Computed values

Task: estimate the PET-OMat-S (machine-learned potential) result for In3Al2P4Sb (R3m).
Answer: incompressibility 58 GPa

Task: estimate the PBE0 result for fluorite-type BaCl2.
Answer: calculated energy band gap 7.53 eV

Task: estimate the r2SCAN meta-GGA result for Ti3AlN2 MAX phase.
Answer: N(E) within ~0.4 eV of E_F 0.440 states/eV per atom

Task: estimate the r²SCAN+D3(BJ) result for TeSe2 (C2/m) (-1% uniaxial strain along [001]).
Answer: strain energy 0.327 meV/atom and uniaxial stress (tension positive) -0.364 GPa